Simulation summary

According to harmonic transition-state theory on rev-vdW-DF2, (CH3)2NNH2* → CH3N(CH2)NH2* + H* on acac-precovered Rh(111) (1.9 acac/nm²) (1.57 nm² cell, acac: acetylacetonate) (remark: this method missed its lab check on clean surfaces' barriers; the barrier may be too high, as the path starts above the reactants' lowest state; may be too fast, as any rise to the separated fragments isn't counted) has a log10 of the rate constant of the forward reaction in s⁻¹ at 200 °C of 6.4, a log10 of the rate constant of the forward reaction in s⁻¹ at 300 °C of 7.6 and a log10 of the rate constant of the forward reaction in s⁻¹ at 400 °C of 8.5.
At the rev-vdW-DF2 level, the reaction (CH3)2NNH2* → N(CH3)2* + NH2* on Mo(110) precovered with 8.0 Cl per nm² (1.12 nm² cell) (remark: the barrier may be too high, as the path starts above the reactants' lowest state; the layer rearranges into a higher form than its reference, and a lower one may exist) shows a d_TS(N–N) of the breaking bond of 1.84 Å, a magnitude of the TS imaginary frequency with the slab atoms held fixed of 500 cm^-1, a net Bader charge on the adsorbate in the activated complex of -0.16 e and a ZPE correction to the forward barrier of -0.08 eV.
At the HSE06 ΔSCF on r2SCAN+rVV10 geometries level, an F atom (bonded to 2 Al of the surface; F-surface Al 1.90 to 1.91 Å) of reacted F2 (split into 2 × F (on Al)) on a-Al2O3 with F coverage of 7.2 nm⁻² (adsorbate coverage of 0.90 per nm²) (remark: not checked against measurements; one small patch, and a learned potential made the glass; the surface is metastable, as it has a lower form; other products may be lower) shows a chemical shift ΔE_b of the fluorine 1s binding energy relative to fluorine bonded to fluorine in F2 vapour of -5.12 eV.
At the PBEsol ΔSCF on r2SCAN+rVV10 geometries level, a surface Si atom (bonded to 4 Ti and 3 Si, and to Sn of the adsorbate; level with the adsorbate-free surface's top heavy atom) beside intact adsorbed Sn(NMe2)4 on pristine (001) facet of C54-type TiSi2 (adsorbate coverage of 0.64 per nm²) (remark: its lab check passed, but had no case like this; the thin slab distorts; the surface is metastable, as it has a lower form; partly dissociated, with a bond stretched by over 18%; at best metastable, as a reacted form is lower) shows a Si 2p3/2 binding energy (referenced to the Fermi level, calibrated to one measured line) of 99.34 eV and a Si 2p3/2 chemical shift referenced to the substrate's own Si 2p3/2 line of 0.18 eV.
According to ωB97X-D3(BJ), gaseous BPhCl2 (name: dichloro(phenyl)borane) has a zero-point energy E_ZP of 2.695 eV.
According to LAK on r2SCAN geometries, an O atom (bonded to 2 Ga and 1 Zn; 2.76 Å from the defect) at interstitial H (charge -1; as H on metal; nearest metals In at 1.9 Å, Ga at 1.9 Å, Zn at 2.0 Å, Ga at 3.1 Å and Ga at 3.3 Å) in a-InGaZnO (In:Ga:Zn = 1:3:2) (remark: such values missed their lab check; a learned potential made the glass; usually not the lowest form at this charge) has a C_Q(¹⁷O) of 4.84 MHz.
At the TASK level, interstitial H near the interface of SiO2 on Si0.5Ge0.5(001) strained to Si (1.1 Å into the amorphous SiO2 from interface 2, bonded to 1 O at charge +1, bonded to 1 Si at charge -1) (remark: one site in one model; its rebonding leaves an atom further out short of a bond; the same calculation in HSE06 missed its lab check) shows a (0/-1) charge transition level above the VBM of Si0.5Ge0.5 of 0.14 eV.
According to HSE06, substitutional W on the In site neighboring a Zn antisite on the Ga site in indium gallium zinc oxide in P2/m, no. 10 (Ga and Zn ordered in rows, charge +1, spin 1/2, on the In site with 6 O at a mean 2.19 Å, about C1 symmetry, nucleus: In with 6 O at 2.14 to 2.31 Å, 3.34 Å from the atom with the most spin, mean of 2 alike) (remark: the isotropic part lacks core polarization) has an A_iso(¹¹⁵In) of 338 MHz and a ¹¹⁵In dipolar hyperfine coupling T (A∥ = A_iso + 2T) of 5.09 MHz.
At the rev-vdW-DF2//r2SCAN+rVV10 level, the reaction H(g) + H* → H2(g) (abstraction by a radical) at a surface Sn atom next to Ge on H-terminated Ge(001)-(2×1) (periodic surface cell, 2.56 nm²) (remark: not checked against measurements) shows a reaction energy from separated reactants to separated products of -2.03 eV, a reaction energy ΔE, separated reactants → adsorbed products (before desorption) of -2.06 eV and a product desorption energy of 0.03 eV.
According to r²SCAN, substitutional Zr on the Si site neighboring a Cu interstitial in alpha-quartz silicon(IV) oxide in P3221, no. 154 (lowest formation energy configuration for each q) (remark: not checked against measurements) has a minimum eigenvalue of the elastic dipole tensor P(q = +1), electron chemical potential at the VBM (positive for a defect that expands the host) of 1.5 eV, a second-largest principal value of the elastic dipole tensor P_ij at q = +1 with the Fermi level at the valence band edge (positive sign for expansion) of 5.5 eV and a maximum eigenvalue of the elastic dipole tensor P_ij for q = +1 and E_F = E_VBM (positive = expansive) of 12.2 eV.
At the PBEsol on r2SCAN+rVV10 geometries level, an unsupported (010) thin film of brookite-phase TiO2 with 6 cation layers (indices for (a, b, c) = (9.2, 5.4, 5.1) Å, 2 HF(ads) per 47 Å² on each side) (remark: not checked against measurements) shows an E_surf (mean of both faces, relative to the crystal and free HF at 0 K) of -0.01 J/m² and an energy of adsorption on the initially bare film, per HF (negative when energetically favoured) of -1.402 eV.
At the PBEsol (partly with r2SCAN force constants) + T-matrix level, a Pd interstitial in elemental silicon (charge state q = 0) (remark: not checked against measurements; rough, as an atom is too loosely held to be harmonic) shows a minimum resonant phonon-scattering frequency, sharp or broad, from the phase shifts δ(ω) of 1.2 THz.